compound  symmetry  method  ΔE_mix vs. Immm Mg5Zn2Se7 and Immm Mg5Cd2Se7 [meV/atom]
CdMg5Se7Zn  Imm2  r²SCAN  -0.246